AlIn2Zr3 (P4/mmm) by OFR2 -> mean density of states in a window of roughly ±0.2 eV centred on E_F 0.694 states/eV per atom
CNRuTi (Amm2) by r2SCAN+SOC -> mean density of states in a window of roughly ±0.2 eV centred on E_F 0.618 states/eV per atom